Calculated properties

At the DFT (r2SCAN) level, Na on C's site in 4H-SiC (space group P63mc) (4H polytype, hexagonal (h) C site, charge +3, Na relaxed off the site, like an interstitial beside a vacancy) shows a Na displacement from the ideal lattice site of 1.26 angstrom.
According to DFT (r2SCAN), Na on Zn's site in wurtzite ZnO (space group P63mc) (charge -1) has a Na displacement from the ideal lattice site of 0.00 angstrom.
At the DFT (r2SCAN) level, a Na dopant on a B site in cubic boron nitride (defect charge of -2) shows a Na displacement from the ideal lattice site of 0.00 angstrom.